Relaxed structures from a DFT study of S at the (10-13)[1-210] symmetric tilt grain boundary in hcp Ru

They can include metastable forms and reference structures, such as a clean host or a free molecule. Learned potentials proposed many of the starting structures, and made any amorphous part.

A periodic cell (Ru132S), relaxed in r2SCAN with the first 18 atoms held:
133
Lattice="8.1123 0 0 4.0562 8.2173 0 0 0 26.9493" pbc="T T T"
Ru 2.028 3.546 0
Ru 4.732 3.546 0
Ru 7.436 3.546 0
Ru 4.732 7.315 0
Ru 7.436 7.315 0
Ru 10.14 7.315 0
Ru 2.028 1.068 1.256
Ru 4.732 1.068 1.256
Ru 7.436 1.068 1.256
Ru 3.38 5.482 1.331
Ru 6.084 5.482 1.331
Ru 8.788 5.482 1.331
Ru 3.38 5.482 25.618
Ru 6.084 5.482 25.618
Ru 8.788 5.482 25.618
Ru 2.028 1.068 25.694
Ru 4.732 1.068 25.694
Ru 7.436 1.068 25.694
Ru 3.378 3.078 2.317
Ru 6.082 3.078 2.317
Ru 8.786 3.078 2.316
Ru 4.732 7.535 2.609
Ru 7.436 7.535 2.61
Ru 10.14 7.535 2.61
Ru 4.732 5.096 3.562
Ru 7.436 5.095 3.564
Ru 10.14 5.095 3.563
Ru 2.029 1.34 3.826
Ru 4.733 1.341 3.827
Ru 7.436 1.34 3.826
Ru 6.083 7.099 4.8
Ru 8.788 7.099 4.801
Ru 11.492 7.099 4.799
Ru 3.381 3.331 4.985
Ru 6.085 3.331 4.985
Ru 8.789 3.334 4.982
Ru 0.676 0.888 6.008
Ru 3.379 0.884 6.013
Ru 6.085 0.884 6.013
Ru 4.732 5.322 6.207
Ru 7.437 5.322 6.208
Ru 10.141 5.322 6.208
Ru 2.03 2.884 7.225
Ru 4.732 2.881 7.219
Ru 7.436 2.884 7.224
Ru 6.082 7.318 7.413
Ru 8.79 7.322 7.408
Ru 11.498 7.318 7.413
Ru 3.385 4.873 8.445
Ru 6.079 4.873 8.444
Ru 8.789 4.879 8.439
Ru 0.677 1.109 8.62
Ru 3.379 1.105 8.626
Ru 6.089 1.105 8.625
Ru 4.733 6.875 9.607
Ru 7.427 6.861 9.594
Ru 10.151 6.861 9.594
Ru 2.029 3.12 9.872
Ru 4.733 3.107 9.859
Ru 7.438 3.12 9.871
Ru 2.005 0.712 10.816
Ru 4.734 0.689 10.813
Ru 7.46 0.712 10.816
Ru 3.405 5.105 11.111
Ru 6.064 5.105 11.111
Ru 8.79 5.099 11.052
Ru 3.387 2.684 12.118
Ru 6.078 2.684 12.117
Ru 8.788 2.693 12.116
Ru 7.344 7.165 12.116
Ru 10.234 7.166 12.117
Ru 4.734 7.142 12.192
Ru 2.025 0.854 13.475
Ru 4.734 0.898 13.475
Ru 7.444 0.854 13.475
Ru 10.25 4.549 13.475
Ru 4.731 4.632 13.473
Ru 7.325 4.551 13.476
S 8.789 6.187 13.474
Ru 3.387 2.683 14.833
Ru 6.079 2.683 14.834
Ru 8.789 2.693 14.834
Ru 4.732 7.143 14.758
Ru 7.345 7.165 14.833
Ru 10.232 7.166 14.833
Ru 3.405 5.105 15.839
Ru 6.062 5.104 15.838
Ru 8.79 5.098 15.896
Ru 2.005 0.712 16.134
Ru 4.733 0.69 16.138
Ru 7.46 0.712 16.134
Ru 2.028 3.12 17.078
Ru 4.733 3.107 17.09
Ru 7.437 3.12 17.077
Ru 4.732 6.875 17.343
Ru 7.426 6.86 17.356
Ru 10.15 6.86 17.357
Ru 0.677 1.109 18.33
Ru 3.378 1.105 18.324
Ru 6.088 1.105 18.325
Ru 3.384 4.872 18.505
Ru 6.078 4.872 18.505
Ru 8.788 4.878 18.511
Ru 6.081 7.318 19.535
Ru 8.79 7.323 19.541
Ru 11.498 7.319 19.535
Ru 2.03 2.883 19.725
Ru 4.732 2.881 19.731
Ru 7.436 2.884 19.725
Ru 4.732 5.322 20.742
Ru 7.437 5.323 20.742
Ru 10.14 5.323 20.742
Ru 0.676 0.888 20.943
Ru 3.378 0.883 20.938
Ru 6.085 0.883 20.938
Ru 3.381 3.332 21.964
Ru 6.085 3.331 21.963
Ru 8.789 3.334 21.966
Ru 6.083 7.098 22.15
Ru 8.788 7.099 22.148
Ru 11.492 7.098 22.15
Ru 2.029 1.341 23.124
Ru 4.733 1.341 23.123
Ru 7.436 1.341 23.124
Ru 4.732 5.096 23.388
Ru 7.436 5.095 23.386
Ru 10.14 5.095 23.386
Ru 4.732 7.535 24.341
Ru 7.436 7.535 24.34
Ru 10.14 7.535 24.34
Ru 3.379 3.078 24.634
Ru 6.082 3.078 24.634
Ru 8.786 3.079 24.634

A periodic cell (Ru131S), relaxed in r2SCAN with the first 18 atoms held:
132
Lattice="8.1123 0 0 4.0562 8.2173 0 0 0 26.9493" pbc="T T T"
Ru 2.028 3.546 0
Ru 4.732 3.546 0
Ru 7.436 3.546 0
Ru 4.732 7.315 0
Ru 7.436 7.315 0
Ru 10.14 7.315 0
Ru 2.028 1.068 1.256
Ru 4.732 1.068 1.256
Ru 7.436 1.068 1.256
Ru 3.38 5.482 1.331
Ru 6.084 5.482 1.331
Ru 8.788 5.482 1.331
Ru 3.38 5.482 25.618
Ru 6.084 5.482 25.618
Ru 8.788 5.482 25.618
Ru 2.028 1.068 25.694
Ru 4.732 1.068 25.694
Ru 7.436 1.068 25.694
Ru 3.378 3.08 2.325
Ru 6.082 3.078 2.325
Ru 8.787 3.08 2.325
Ru 4.733 7.537 2.62
Ru 7.436 7.538 2.62
Ru 10.141 7.538 2.618
Ru 4.731 5.098 3.575
Ru 7.436 5.099 3.575
Ru 10.14 5.098 3.577
Ru 2.029 1.339 3.844
Ru 4.733 1.342 3.844
Ru 7.437 1.342 3.844
Ru 6.084 7.101 4.82
Ru 8.789 7.102 4.819
Ru 11.491 7.102 4.819
Ru 3.38 3.337 5.005
Ru 6.085 3.338 5.001
Ru 8.79 3.337 5.004
Ru 0.676 0.893 6.04
Ru 3.38 0.893 6.04
Ru 6.084 0.889 6.04
Ru 4.734 5.327 6.231
Ru 7.437 5.327 6.231
Ru 10.142 5.328 6.237
Ru 2.028 2.893 7.25
Ru 4.732 2.885 7.248
Ru 7.438 2.885 7.248
Ru 6.086 7.33 7.444
Ru 8.787 7.327 7.446
Ru 11.497 7.327 7.446
Ru 3.382 4.886 8.475
Ru 6.085 4.885 8.473
Ru 8.789 4.886 8.475
Ru 0.688 1.122 8.679
Ru 3.373 1.122 8.678
Ru 6.086 1.114 8.665
Ru 4.74 6.889 9.64
Ru 7.431 6.889 9.64
Ru 10.142 6.883 9.634
Ru 2.03 3.114 9.897
Ru 4.737 3.124 9.888
Ru 7.434 3.124 9.888
Ru 2.03 0.669 10.947
Ru 4.729 0.681 10.862
Ru 7.442 0.682 10.862
Ru 3.397 5.158 11.147
Ru 6.086 5.153 11.146
Ru 8.777 5.159 11.146
Ru 6.084 2.746 12.133
Ru 3.406 2.768 12.132
Ru 8.762 2.769 12.132
Ru 10.143 7.15 12.206
Ru 4.701 7.11 12.261
Ru 7.474 7.109 12.261
Ru 4.843 0.876 13.474
Ru 7.33 0.879 13.475
S 2.028 1.374 13.48
Ru 4.737 4.659 13.475
Ru 7.428 4.66 13.475
Ru 10.139 4.681 13.474
Ru 4.697 7.11 14.689
Ru 7.472 7.11 14.688
Ru 10.141 7.152 14.744
Ru 6.084 2.745 14.816
Ru 3.407 2.769 14.818
Ru 8.761 2.772 14.818
Ru 3.396 5.158 15.802
Ru 6.085 5.153 15.803
Ru 8.775 5.159 15.802
Ru 2.028 0.67 16.002
Ru 4.728 0.682 16.087
Ru 7.441 0.682 16.088
Ru 2.028 3.116 17.053
Ru 4.736 3.125 17.062
Ru 7.432 3.125 17.062
Ru 4.739 6.889 17.309
Ru 7.43 6.889 17.309
Ru 10.141 6.883 17.316
Ru 0.685 1.121 18.27
Ru 3.372 1.122 18.27
Ru 6.085 1.115 18.284
Ru 3.38 4.886 18.475
Ru 6.084 4.886 18.477
Ru 8.788 4.887 18.475
Ru 6.085 7.331 19.506
Ru 8.786 7.328 19.503
Ru 11.496 7.328 19.503
Ru 2.028 2.892 19.7
Ru 4.731 2.885 19.701
Ru 7.438 2.885 19.702
Ru 4.732 5.328 20.718
Ru 7.436 5.328 20.718
Ru 10.141 5.328 20.713
Ru 0.676 0.893 20.91
Ru 3.379 0.894 20.91
Ru 6.083 0.89 20.909
Ru 3.38 3.338 21.945
Ru 6.085 3.339 21.948
Ru 8.79 3.338 21.946
Ru 6.084 7.101 22.13
Ru 8.789 7.102 22.13
Ru 11.491 7.102 22.13
Ru 2.028 1.339 23.106
Ru 4.732 1.342 23.106
Ru 7.437 1.342 23.106
Ru 4.731 5.098 23.374
Ru 7.436 5.099 23.374
Ru 10.14 5.098 23.373
Ru 4.732 7.538 24.33
Ru 7.436 7.538 24.33
Ru 10.14 7.54 24.332
Ru 3.378 3.08 24.625
Ru 6.082 3.078 24.624
Ru 8.786 3.08 24.625

A periodic cell (Ru131S), relaxed in r2SCAN with the first 18 atoms held:
132
Lattice="8.1123 0 0 4.0562 8.2173 0 0 0 26.9493" pbc="T T T"
Ru 2.028 3.546 0
Ru 4.732 3.546 0
Ru 7.436 3.546 0
Ru 4.732 7.315 0
Ru 7.436 7.315 0
Ru 10.14 7.315 0
Ru 2.028 1.068 1.256
Ru 4.732 1.068 1.256
Ru 7.436 1.068 1.256
Ru 3.38 5.482 1.331
Ru 6.084 5.482 1.331
Ru 8.788 5.482 1.331
Ru 3.38 5.482 25.618
Ru 6.084 5.482 25.618
Ru 8.788 5.482 25.618
Ru 2.028 1.068 25.694
Ru 4.732 1.068 25.694
Ru 7.436 1.068 25.694
Ru 3.379 3.083 2.314
Ru 6.082 3.083 2.314
Ru 8.786 3.081 2.317
Ru 4.732 7.539 2.618
Ru 7.437 7.542 2.614
Ru 10.14 7.541 2.615
Ru 4.731 5.1 3.573
Ru 7.434 5.1 3.569
Ru 10.141 5.1 3.569
Ru 2.029 1.347 3.832
Ru 4.732 1.336 3.841
Ru 7.436 1.347 3.832
Ru 6.084 7.103 4.821
Ru 8.787 7.106 4.815
Ru 11.491 7.103 4.821
Ru 3.381 3.342 4.991
Ru 6.084 3.343 4.99
Ru 8.788 3.344 4.99
Ru 0.675 0.899 6.018
Ru 3.381 0.901 6.026
Ru 6.084 0.901 6.026
Ru 4.733 5.333 6.223
Ru 7.438 5.335 6.217
Ru 10.14 5.335 6.218
Ru 2.026 2.896 7.228
Ru 4.732 2.897 7.237
Ru 7.438 2.896 7.227
Ru 6.083 7.332 7.437
Ru 8.789 7.329 7.438
Ru 11.495 7.331 7.437
Ru 8.789 4.915 8.448
Ru 3.374 4.888 8.465
Ru 6.091 4.889 8.465
Ru 0.677 1.122 8.647
Ru 3.366 1.14 8.653
Ru 6.101 1.139 8.653
Ru 4.732 6.886 9.621
Ru 7.433 6.887 9.584
Ru 10.144 6.886 9.585
Ru 2.043 3.113 9.871
Ru 4.734 3.117 9.888
Ru 7.423 3.112 9.871
Ru 4.733 0.673 10.845
Ru 2.021 0.693 10.851
Ru 7.443 0.692 10.852
Ru 3.447 5.118 11.145
Ru 6.021 5.119 11.144
S 8.787 5.174 11.815
Ru 3.385 2.717 12.141
Ru 6.079 2.717 12.14
Ru 8.789 2.761 12.127
Ru 4.734 7.145 12.208
Ru 7.418 7.145 12.192
Ru 10.161 7.146 12.193
Ru 2.043 0.869 13.465
Ru 4.734 0.854 13.472
Ru 7.424 0.869 13.464
Ru 4.73 4.65 13.507
Ru 7.383 4.648 13.586
Ru 10.191 4.648 13.586
Ru 4.731 7.133 14.731
Ru 7.431 7.139 14.748
Ru 10.146 7.139 14.748
Ru 3.391 2.702 14.825
Ru 6.074 2.702 14.825
Ru 8.788 2.71 14.822
Ru 3.391 5.124 15.838
Ru 6.074 5.125 15.839
Ru 8.789 5.122 15.839
Ru 2.027 0.667 16.099
Ru 4.731 0.663 16.109
Ru 7.437 0.666 16.099
Ru 2.028 3.102 17.063
Ru 4.732 3.102 17.069
Ru 7.437 3.102 17.063
Ru 4.731 6.869 17.325
Ru 7.433 6.862 17.326
Ru 10.143 6.863 17.327
Ru 0.676 1.104 18.303
Ru 3.378 1.101 18.305
Ru 6.086 1.101 18.305
Ru 3.38 4.865 18.494
Ru 6.082 4.865 18.493
Ru 8.788 4.866 18.492
Ru 6.084 7.314 19.518
Ru 8.789 7.315 19.518
Ru 11.493 7.314 19.518
Ru 2.027 2.877 19.712
Ru 4.732 2.876 19.714
Ru 7.436 2.878 19.712
Ru 4.732 5.319 20.731
Ru 7.437 5.32 20.732
Ru 10.139 5.32 20.732
Ru 0.675 0.882 20.927
Ru 3.378 0.881 20.927
Ru 6.084 0.881 20.927
Ru 3.38 3.33 21.956
Ru 6.084 3.33 21.955
Ru 8.789 3.33 21.954
Ru 6.083 7.095 22.139
Ru 8.788 7.095 22.139
Ru 11.492 7.095 22.139
Ru 2.028 1.335 23.114
Ru 4.732 1.336 23.115
Ru 7.436 1.336 23.114
Ru 4.732 5.091 23.38
Ru 7.436 5.092 23.38
Ru 10.14 5.091 23.38
Ru 4.732 7.534 24.335
Ru 7.436 7.534 24.335
Ru 10.14 7.534 24.334
Ru 3.378 3.077 24.628
Ru 6.083 3.077 24.629
Ru 8.787 3.077 24.63

A periodic cell (Ru131S), relaxed in r2SCAN with the first 18 atoms held:
132
Lattice="8.1123 0 0 4.0562 8.2173 0 0 0 26.9493" pbc="T T T"
Ru 2.028 3.546 0
Ru 4.732 3.546 0
Ru 7.436 3.546 0
Ru 4.732 7.315 0
Ru 7.436 7.315 0
Ru 10.14 7.315 0
Ru 2.028 1.068 1.256
Ru 4.732 1.068 1.256
Ru 7.436 1.068 1.256
Ru 3.38 5.482 1.331
Ru 6.084 5.482 1.331
Ru 8.788 5.482 1.331
Ru 3.38 5.482 25.618
Ru 6.084 5.482 25.618
Ru 8.788 5.482 25.618
Ru 2.028 1.068 25.694
Ru 4.732 1.068 25.694
Ru 7.436 1.068 25.694
Ru 3.377 3.08 2.32
Ru 6.084 3.079 2.319
Ru 8.786 3.079 2.321
Ru 4.732 7.537 2.615
Ru 7.437 7.537 2.613
Ru 10.14 7.537 2.614
Ru 4.732 5.095 3.569
Ru 7.437 5.097 3.569
Ru 10.138 5.097 3.569
Ru 2.028 1.337 3.837
Ru 4.732 1.341 3.831
Ru 7.437 1.337 3.837
Ru 6.084 7.098 4.81
Ru 8.788 7.093 4.818
Ru 11.49 7.098 4.81
Ru 3.379 3.333 4.99
Ru 6.085 3.333 4.99
Ru 8.788 3.327 5.006
Ru 0.675 0.882 6.029
Ru 3.379 0.887 6.02
Ru 6.084 0.887 6.02
Ru 4.732 5.326 6.215
Ru 7.439 5.323 6.221
Ru 10.139 5.323 6.221
Ru 2.03 2.885 7.24
Ru 4.732 2.885 7.238
Ru 7.434 2.885 7.24
Ru 6.087 7.313 7.432
Ru 8.789 7.315 7.433
Ru 11.492 7.313 7.432
Ru 3.376 4.878 8.455
Ru 6.088 4.879 8.454
Ru 8.789 4.863 8.478
Ru 0.678 1.114 8.648
Ru 3.385 1.108 8.635
Ru 6.082 1.109 8.636
Ru 4.733 6.862 9.617
Ru 7.425 6.886 9.627
Ru 10.153 6.886 9.627
Ru 2.025 3.104 9.867
Ru 4.733 3.122 9.875
Ru 7.441 3.103 9.868
Ru 2.035 0.656 10.829
Ru 4.733 0.69 10.84
Ru 7.431 0.656 10.828
Ru 3.385 5.122 11.13
Ru 6.083 5.12 11.13
Ru 8.79 5.129 11.095
Ru 3.416 2.72 12.13
Ru 6.046 2.72 12.131
Ru 7.437 7.148 12.201
Ru 10.142 7.148 12.201
Ru 4.734 7.152 12.199
S 8.796 3.24 12.549
Ru 2.071 0.819 13.491
Ru 7.397 0.818 13.491
Ru 4.734 0.852 13.475
Ru 4.732 4.669 13.478
Ru 7.347 4.769 13.503
Ru 10.229 4.772 13.505
Ru 7.412 7.189 14.746
Ru 10.167 7.191 14.746
Ru 3.387 2.72 14.808
Ru 6.079 2.72 14.808
Ru 8.789 2.721 14.842
Ru 4.733 7.177 14.753
Ru 3.383 5.134 15.826
Ru 6.085 5.133 15.826
Ru 8.79 5.149 15.841
Ru 2.023 0.707 16.107
Ru 4.734 0.703 16.114
Ru 7.444 0.707 16.107
Ru 2.032 3.136 17.055
Ru 4.734 3.133 17.061
Ru 7.434 3.137 17.055
Ru 4.733 6.884 17.325
Ru 7.439 6.883 17.32
Ru 10.139 6.883 17.32
Ru 0.677 1.125 18.312
Ru 3.38 1.125 18.304
Ru 6.086 1.124 18.305
Ru 3.382 4.891 18.496
Ru 6.082 4.891 18.497
Ru 8.788 4.893 18.497
Ru 6.083 7.333 19.516
Ru 8.79 7.334 19.517
Ru 11.495 7.333 19.515
Ru 2.028 2.896 19.711
Ru 4.732 2.898 19.712
Ru 7.438 2.896 19.711
Ru 4.733 5.335 20.731
Ru 7.437 5.334 20.729
Ru 10.14 5.334 20.729
Ru 0.676 0.898 20.927
Ru 3.38 0.895 20.924
Ru 6.083 0.895 20.924
Ru 3.38 3.341 21.953
Ru 6.086 3.341 21.954
Ru 8.789 3.341 21.956
Ru 6.084 7.107 22.139
Ru 8.788 7.107 22.137
Ru 11.492 7.107 22.139
Ru 2.029 1.345 23.114
Ru 4.733 1.347 23.117
Ru 7.436 1.345 23.115
Ru 4.732 5.1 23.38
Ru 7.435 5.1 23.378
Ru 10.14 5.1 23.378
Ru 4.732 7.539 24.335
Ru 7.436 7.539 24.334
Ru 10.14 7.539 24.334
Ru 3.378 3.081 24.629
Ru 6.083 3.08 24.629
Ru 8.787 3.08 24.629

A periodic cell (Ru131S), relaxed in r2SCAN with the first 18 atoms held:
132
Lattice="8.1123 0 0 4.0562 8.2173 0 0 0 26.9493" pbc="T T T"
Ru 2.028 3.546 0
Ru 4.732 3.546 0
Ru 7.436 3.546 0
Ru 4.732 7.315 0
Ru 7.436 7.315 0
Ru 10.14 7.315 0
Ru 2.028 1.068 1.256
Ru 4.732 1.068 1.256
Ru 7.436 1.068 1.256
Ru 3.38 5.482 1.331
Ru 6.084 5.482 1.331
Ru 8.788 5.482 1.331
Ru 3.38 5.482 25.618
Ru 6.084 5.482 25.618
Ru 8.788 5.482 25.618
Ru 2.028 1.068 25.694
Ru 4.732 1.068 25.694
Ru 7.436 1.068 25.694
Ru 3.377 3.075 2.324
Ru 6.082 3.077 2.321
Ru 8.785 3.077 2.321
Ru 4.732 7.535 2.615
Ru 7.436 7.534 2.616
Ru 10.139 7.535 2.615
Ru 4.731 5.093 3.571
Ru 7.435 5.094 3.572
Ru 10.138 5.093 3.571
Ru 2.027 1.337 3.835
Ru 4.731 1.337 3.834
Ru 7.436 1.336 3.839
Ru 6.082 7.096 4.813
Ru 8.785 7.097 4.812
Ru 11.49 7.097 4.81
Ru 3.379 3.333 4.992
Ru 6.084 3.331 4.995
Ru 8.787 3.33 4.995
Ru 0.675 0.884 6.026
Ru 3.378 0.878 6.031
Ru 6.081 0.884 6.026
Ru 4.729 5.32 6.215
Ru 7.435 5.315 6.23
Ru 10.14 5.32 6.216
Ru 2.026 2.881 7.236
Ru 4.731 2.881 7.236
Ru 7.434 2.877 7.241
Ru 6.085 7.317 7.435
Ru 8.786 7.317 7.434
Ru 11.492 7.317 7.43
Ru 3.378 4.871 8.462
Ru 6.078 4.868 8.464
Ru 8.79 4.868 8.464
Ru 0.676 1.103 8.649
Ru 6.083 1.103 8.649
Ru 3.379 1.1 8.653
Ru 4.732 6.871 9.621
Ru 7.434 6.861 9.633
Ru 10.136 6.871 9.621
Ru 2.032 3.104 9.876
Ru 4.726 3.104 9.876
Ru 7.435 3.096 9.898
Ru 7.435 0.657 10.849
Ru 2.017 0.679 10.863
Ru 4.74 0.679 10.862
Ru 3.378 5.118 11.14
Ru 6.082 5.129 11.086
Ru 8.788 5.128 11.083
Ru 3.377 2.714 12.125
Ru 6.076 2.7 12.104
Ru 8.791 2.698 12.103
Ru 4.737 7.115 12.219
Ru 7.435 7.115 12.202
Ru 10.134 7.117 12.218
Ru 2.035 0.873 13.472
Ru 4.728 0.874 13.471
Ru 7.434 0.903 13.458
Ru 4.663 4.656 13.451
Ru 10.193 4.655 13.452
S 7.466 5.099 13.915
Ru 4.724 7.152 14.725
Ru 10.15 7.155 14.727
Ru 3.379 2.725 14.816
Ru 6.076 2.685 14.818
Ru 8.796 2.682 14.82
Ru 7.437 7.252 14.79
Ru 3.382 5.14 15.79
Ru 6.062 5.139 15.818
Ru 8.821 5.139 15.833
Ru 1.997 0.735 16.101
Ru 4.763 0.735 16.101
Ru 7.437 0.684 16.097
Ru 7.437 3.114 17.045
Ru 2.029 3.144 17.062
Ru 4.733 3.145 17.061
Ru 4.735 6.892 17.323
Ru 7.437 6.892 17.337
Ru 10.141 6.895 17.324
Ru 0.671 1.133 18.309
Ru 3.381 1.126 18.299
Ru 6.09 1.134 18.309
Ru 3.38 4.9 18.489
Ru 6.086 4.894 18.484
Ru 8.786 4.893 18.488
Ru 6.083 7.338 19.517
Ru 8.792 7.338 19.517
Ru 11.494 7.339 19.512
Ru 2.028 2.902 19.707
Ru 4.733 2.902 19.707
Ru 7.437 2.903 19.712
Ru 4.732 5.337 20.73
Ru 7.436 5.339 20.733
Ru 10.141 5.337 20.73
Ru 0.677 0.901 20.924
Ru 3.38 0.896 20.921
Ru 6.083 0.9 20.924
Ru 3.381 3.342 21.954
Ru 6.085 3.344 21.955
Ru 8.789 3.344 21.955
Ru 6.083 7.107 22.134
Ru 8.789 7.107 22.135
Ru 11.492 7.109 22.137
Ru 2.03 1.347 23.113
Ru 4.731 1.347 23.114
Ru 7.437 1.348 23.113
Ru 4.732 5.102 23.378
Ru 7.436 5.101 23.38
Ru 10.14 5.102 23.378
Ru 4.732 7.54 24.334
Ru 7.436 7.541 24.334
Ru 10.14 7.541 24.334
Ru 3.379 3.083 24.634
Ru 6.082 3.082 24.63
Ru 8.787 3.083 24.63

A periodic cell (Ru131S), relaxed in r2SCAN with the first 18 atoms held:
132
Lattice="8.1123 0 0 4.0562 8.2173 0 0 0 26.9493" pbc="T T T"
Ru 2.028 3.546 0
Ru 4.732 3.546 0
Ru 7.436 3.546 0
Ru 4.732 7.315 0
Ru 7.436 7.315 0
Ru 10.14 7.315 0
Ru 2.028 1.068 1.256
Ru 4.732 1.068 1.256
Ru 7.436 1.068 1.256
Ru 3.38 5.482 1.331
Ru 6.084 5.482 1.331
Ru 8.788 5.482 1.331
Ru 3.38 5.482 25.618
Ru 6.084 5.482 25.618
Ru 8.788 5.482 25.618
Ru 2.028 1.068 25.694
Ru 4.732 1.068 25.694
Ru 7.436 1.068 25.694
Ru 3.378 3.084 2.324
Ru 6.082 3.08 2.325
Ru 8.787 3.08 2.325
Ru 4.732 7.541 2.62
Ru 7.437 7.54 2.62
Ru 10.141 7.541 2.62
Ru 4.73 5.101 3.574
Ru 7.435 5.101 3.577
Ru 10.141 5.102 3.574
Ru 2.028 1.346 3.843
Ru 4.732 1.346 3.842
Ru 7.436 1.345 3.845
Ru 6.083 7.106 4.821
Ru 8.787 7.106 4.821
Ru 11.491 7.105 4.824
Ru 3.38 3.336 5.015
Ru 6.085 3.342 5.002
Ru 8.788 3.342 5.001
Ru 0.676 0.891 6.046
Ru 3.379 0.895 6.043
Ru 6.083 0.892 6.046
Ru 4.734 5.336 6.23
Ru 7.437 5.336 6.234
Ru 10.139 5.336 6.23
Ru 2.028 2.903 7.247
Ru 4.732 2.903 7.247
Ru 7.437 2.902 7.247
Ru 6.09 7.33 7.449
Ru 8.784 7.33 7.45
Ru 11.493 7.33 7.453
Ru 3.38 4.884 8.484
Ru 6.08 4.893 8.48
Ru 8.791 4.894 8.481
Ru 0.682 1.13 8.658
Ru 3.381 1.128 8.676
Ru 6.081 1.129 8.658
Ru 4.735 6.897 9.641
Ru 10.138 6.898 9.641
Ru 7.436 6.919 9.669
Ru 2.026 3.123 9.897
Ru 4.735 3.122 9.896
Ru 7.437 3.138 9.902
Ru 7.437 0.72 10.843
Ru 2.03 0.695 10.861
Ru 4.732 0.693 10.861
Ru 3.381 5.131 11.16
Ru 6.053 5.135 11.162
Ru 8.82 5.139 11.164
Ru 3.38 2.71 12.142
Ru 6.085 2.736 12.137
Ru 8.786 2.737 12.139
Ru 4.65 7.155 12.22
Ru 10.228 7.153 12.22
S 7.43 6.7 12.254
Ru 1.995 0.939 13.496
Ru 4.766 0.939 13.495
Ru 7.437 0.903 13.466
Ru 7.435 4.608 13.515
Ru 4.718 4.669 13.496
Ru 10.15 4.669 13.496
Ru 7.438 7.14 14.607
Ru 4.735 7.137 14.721
Ru 10.139 7.138 14.721
Ru 3.38 2.723 14.81
Ru 6.073 2.711 14.805
Ru 8.8 2.71 14.806
Ru 3.381 5.128 15.804
Ru 6.077 5.123 15.797
Ru 8.797 5.123 15.796
Ru 2.035 0.661 16.076
Ru 4.726 0.661 16.076
Ru 7.437 0.67 16.093
Ru 7.437 3.108 17.041
Ru 2.029 3.112 17.057
Ru 4.733 3.112 17.057
Ru 4.734 6.873 17.309
Ru 7.437 6.873 17.255
Ru 10.139 6.873 17.31
Ru 0.681 1.11 18.288
Ru 3.381 1.111 18.287
Ru 6.079 1.111 18.288
Ru 3.379 4.877 18.476
Ru 6.088 4.873 18.465
Ru 8.783 4.873 18.465
Ru 6.091 7.319 19.494
Ru 8.782 7.319 19.494
Ru 11.494 7.317 19.5
Ru 2.027 2.886 19.699
Ru 4.734 2.887 19.7
Ru 7.436 2.885 19.703
Ru 4.734 5.327 20.718
Ru 7.436 5.321 20.713
Ru 10.138 5.326 20.718
Ru 0.675 0.884 20.911
Ru 3.38 0.885 20.913
Ru 6.083 0.884 20.912
Ru 3.381 3.332 21.944
Ru 6.084 3.332 21.945
Ru 8.789 3.332 21.945
Ru 6.084 7.097 22.123
Ru 8.787 7.097 22.123
Ru 11.491 7.097 22.127
Ru 2.028 1.337 23.106
Ru 4.732 1.337 23.107
Ru 7.436 1.337 23.106
Ru 4.732 5.094 23.373
Ru 7.436 5.094 23.373
Ru 10.139 5.094 23.373
Ru 4.732 7.537 24.33
Ru 7.436 7.535 24.327
Ru 10.14 7.536 24.33
Ru 3.378 3.078 24.624
Ru 6.082 3.079 24.625
Ru 8.786 3.079 24.625
